First-principles data

compound; space group; case; theory; remark; result
reaction Mo(CH3C(CH2)(CH3)N)((CH3)3CN)* → Mo((CH3)3CN)* + CH3C(CH2)(CH3)N* on Mo/N-terminated β-Mo2N(001); -; -; harmonic transition-state theory on RPBE//rev-vdW-DF2; the program warned about an electronic state; "decadic logarithm of the forward rate coefficient in s⁻¹ at 200 °C -4.9; decadic logarithm of the forward rate coefficient in s⁻¹ at 300 °C -1.7; decadic logarithm of the forward rate coefficient in s⁻¹ at 400 °C 0.5; log10 of the site-normalized backward rate constant in s⁻¹ at unit coverages, 300 °C 9.1"
Ga2O3 in the amorphous phase; -; "O vacancy (charge +1; the missing O was bonded to 3 Ga; nearest metals Ga at 1.7 Å, Ga at 1.9 Å, Ga at 2.5 Å, Ga at 3.0 Å and Ga at 3.5 Å)"; LAK on r2SCAN geometries; "not checked against measurements; a learned potential made the glass; this form is never the stable one in HSE06"; "standard deviation of the full EPR spectrum due to In, Ga and H hyperfine splittings 60.2 mT; RMS field spread σB of the whole In, Ga and H EPR hyperfine pattern about its center of gravity (largest single-nucleus contribution excluded) 24.5 mT; spin-density participation ratio normalised to a cell of about 180 atoms 0.045"
cubic SrTiO3; Pm-3m; Hf on Ti's site; HSE; this charge state isn't settled; "Hf–O nearest-neighbour bond length for charge +1 2.03 angstrom; Hf off-site displacement, q = +1 0.03 angstrom; Hf–O nearest-neighbour bond length for charge 0 2.04 angstrom; Hf off-site displacement, q = 0 0.00 angstrom"
amorphous phase of In-Ga-Zn-O with 5:1:6 cation stoichiometry; -; Zn atom (bonded to 4 O at 1.87 to 2.03 Å), non-defective cell, melt-quench realization 3; r²SCAN; "such values missed their lab check; a learned potential made the glass"; "⁶⁷Zn NQCC (C_Q) -19.8 MHz; EFG asymmetry parameter η 0.48"
missing scandium atom on the L12 Al3Sc(100) surface terminated by a mixed aluminum–scandium layer; -; bulk-terminated, minimum-surface-energy termination; r²SCAN; "this method missed its lab check on pure metals' adatoms; uses lower magnetic states in which it wasn't relaxed"; "migration barrier 2.43 eV; diffusion activation energy including the defect formation energy, for the stoichiometric crystal at 300 °C 2.99 eV"
amorphous phase of In-Ga-Zn-O with 2:2:1 cation stoichiometry; -; O atom (bonded to 1 Ga and 2 Zn at 1.86 to 2.02 Å), non-defective cell, melt-quench realization 8; LAK on r2SCAN geometries; "such values missed their lab check; a learned potential made the glass"; oxygen-17 quadrupolar coupling C_Q -2.42 MHz
gas-phase dissociative ionization e⁻ + Ru(CO)3(tBu-dad) → Ru(CO)2(tBu-dad) + CO⁺ + 2 e⁻; -; tBu-dad: 1,4-di-tert-butyl-1,4-diazabutadiene; ωB97M-V//ωB97X-D3(BJ); "not checked against measurements; a ground state's spin is unsure"; thermodynamic energy threshold E_thr at 0 K 15.42 eV
gaseous GaHMe; -; name: hydrido(methyl)gallium; ωB97M-V without VV10//ωB97X-D3(BJ); -; permanent dipole moment (PDM) 0.68 D